First-principles data

Crystal & Symmetry & Case & observed & Theory & Remark & Result \\
\hline
NbPtSe$_{4}$ & P2/m, no. 10 & - & - & HSE06+D3(BJ) & without LO-TO splitting & highest zone-center phonon 268 cm⁻¹ \\
BBaO$_{3}$ & P1, no. 1 & at 4.5 GPa & - & HISS & - & calculated band gap 5.73 eV \\
Cu$_{2}$Ga$_{3}$La & P6/mmm, no. 191 & - & - & r2SCAN+SOC & - & formation energy -0.47 eV per atom \\
CoMn$_{4}$Mo$_{6}$Pd & I4/mmm, no. 139 & on the lattice of V6Mn4CoPd & - & PBEsol & - & density of states within about 0.4 eV of the Fermi level 1.066 states/eV per atom; spin polarisation near the Fermi level -3.44 %; largest spin moment on one atom 0.743 μB \\
Li5GaO4 & P2/m & - & - & r2SCAN & - & electron effective mass 0.57 electron masses \\
Sn2Ge2Se3Te & Pm & - & - & rVV10 & - & formation energy -0.29 eV per atom \\
LiOTl & R-3m, no. 166 & - & - & rev-vdW-DF2 & - & volume 15.5 Å³ per atom \\
BrHTeZr & R3m, no. 160 & on the lattice of ZrTeHI & - & rVV10 & - & calculated band gap 1.44 eV \\
AgCu$_{5}$Sn$_{2}$ & Amm2, no. 38 & - & - & HSE06 & - & calculated band gap 0.00 eV \\
AgLaNaY & P4mm, no. 99 & - & - & PBEsol & doubtful & mean Fermi velocity 2.539 10⁵ m/s \\
Sc3InN4 & I4/mmm & - & - & r2SCAN+SOC & - & calculated smallest direct gap 1.082 eV \\
Ca$_{2}$Ge$_{2}$SeTe$_{3}$ & Pm, no. 6 & - & - & PBEsol & - & bulk modulus 48 GPa \\
HfKO$_{3}$ & C2/m, no. 12 & - & - & MACE-MPA-0 (machine-learned potential) & - & lowest optical phonon at the zone centre (negative if imaginary) 87.43 cm⁻¹ \\
La2In2O2Se3S & Pmc21 & - & - & TASK & - & electron effective mass 0.43 electron masses \\
cobalt monoboride & Cmcm, no. 63 & - & - & LDA & - & density of states within about 0.2 eV of the Fermi level 0.339 states/eV per atom; mean Fermi velocity 3.330 10⁵ m/s \\
Fe4Ir & I4/m & - & - & optB86b-vdW & - & density of states within about 0.2 eV of the Fermi level 0.900 states/eV per atom; spin polarisation near the Fermi level 11.16 %; largest spin moment on one atom 2.550 μB \\
h-boron nitride & P6$_{3}$/mmc, no. 194 & +3.6% uniaxial strain along [1-100] & unstrained BN (hexagonal, P63/mmc): density 2.2 g/cm³; unstrained BN (hexagonal, graphite-like (B12), P63/mmc): a = 2.51, c = 6.69 Å & r2SCAN+rVV10 & - & lattice constant a 2.566 Å; lattice constant c 6.454 Å; density 2.289 g/cm³; mean distance to the nearest neighbour 1.455 Å; shortest distance from B to its first shell of neighbours 1.455 Å; longest distance from B to its first shell of neighbours 1.488 Å \\
Ba$_{2}$PbS$_{2}$SrTe$_{2}$ & P2/m, no. 10 & - & - & MS2 & - & formation energy -1.59 eV per atom \\
Au$_{2}$PtZn & I-4m2, no. 119 & - & - & PBEsol & - & resistivity times mean free path, ρλ (mean over directions) 11.56 10⁻¹⁶ Ω m²; resistivity times mean free path, ρλ (in the basal plane) 15.26 10⁻¹⁶ Ω m²; resistivity times mean free path, ρλ (along c) 7.790 10⁻¹⁶ Ω m²; Poisson's ratio (Hill average) 0.434 \\
Al$_{4}$PtRu$_{3}$ & Pmmm, no. 47 & - & - & r2SCAN & - & volume 13.4 Å³ per atom \\
MnPd$_{5}$ & P-62m, no. 189 & - & - & HISS & not the ground state & calculated band gap 0.00 eV \\
Fe$_{2}$Hf$_{3}$Ni & P4/mmm, no. 123 & +3% uniaxial strain along [100], other dimensions held & - & r2SCAN & - & density of states within about 0.2 eV of the Fermi level 0.805 states/eV per atom; uniaxial stress, positive in tension 8.434 GPa \\
AlAsGa$_{2}$P$_{4}$ & Amm2, no. 38 & - & - & HSE06 & without LO-TO splitting & highest zone-center phonon 456 cm⁻¹ \\
zirconium monosulfide & P4/nmm, no. 129 & +0.8% biaxial strain in the (110) plane & - & r2SCAN & - & density of states within about 0.2 eV of the Fermi level 0.662 states/eV per atom; energy relative to the unstrained cell 2.136 meV/atom; mean in-plane stress, positive in tension 2.163 GPa \\